Calculated properties

Calculations on a 5-layer stack of MoS2 in AbA BcB AbA BcB CaC stacking (site order: bottom to top, uppercase = anion) with optB86b-vdW (remark: not checked against measurements) yield a site-averaged electrostatic potential difference φ_2 − φ_1 (layers indexed bottom to top) of -48.9 mV, a site-averaged electrostatic potential difference φ_3 − φ_2 (layers indexed bottom to top) of 57.0 mV, a site-averaged electrostatic potential difference φ_4 − φ_3 (layers indexed bottom to top) of -58.6 mV and a site-averaged electrostatic potential difference φ_5 − φ_4 (layers indexed bottom to top) of -66.9 mV. Calculations on a 5-layer stack of WS2 in AbA BaB AcA CaC AcA stacking (site order: bottom to top, uppercase = anion) with LDA (remark: not checked against measurements) yield a site-averaged electrostatic potential difference φ_2 − φ_1 (layers indexed bottom to top) of 12.2 mV, a site-averaged electrostatic potential difference φ_3 − φ_2 (layers indexed bottom to top) of -78.2 mV, a site-averaged electrostatic potential difference φ_4 − φ_3 (layers indexed bottom to top) of -1.2 mV and a site-averaged electrostatic potential difference φ_5 − φ_4 (layers indexed bottom to top) of -11.9 mV.